Rhodium at the niobium position in L12 NbRu<sub>3</sub> (site fraction 1/8) was studied in LDA, where its density of states within about 0.4 eV of the Fermi energy equals 1.061 states/eV per atom.
Within HSE06, a neutral carbon interstitial in Nb<sub>4</sub>Rh (space group R-3m) (35-atom supercell) is found to have a density of states within about 0.4 eV of the Fermi energy of 0.640 states/eV per atom.
Within GGA-PBEsol, NiRh<sub>2</sub>Al<sub>3</sub> (space group P-3m1) is found to have a density of states within about 0.4 eV of the Fermi energy of 0.528 states/eV per atom.
A neutral nickel-on-silver antisite in Ni<sub>2</sub>AgAl<sub>3</sub> (space group P4/mmm) (24-atom supercell) was studied in LDA, where its density of states within about 0.4 eV of the Fermi energy equals 0.370 states/eV per atom.
Aluminum at the molybdenum position in a sheet of NbMoS<sub>4</sub> (biaxial strain ε<sub>∥</sub> = +4%, Al doping level 25%) was studied in r2SCAN+rVV10, where its density of states within about 0.4 eV of the Fermi energy equals 0.333 states/eV per atom.
A neutral iridium monovacancy in Ti<sub>3</sub>Ir (space group Fm-3m) (32-atom supercell) was studied in GGA-PBEsol, where its density of states within about 0.4 eV of the Fermi energy equals 1.406 states/eV per atom.
TiTaCo<sub>2</sub>Al<sub>4</sub> (space group P4mm) was studied in OFR2, where its density of states within about 0.4 eV of the Fermi energy equals 0.673 states/eV per atom.
Within r²SCAN, Hf<sub>3</sub>Sn<sub>5</sub>B<sub>4</sub>N<sub>4</sub> (space group Cm) is found to have a density of states within about 0.4 eV of the Fermi energy of 0.285 states/eV per atom.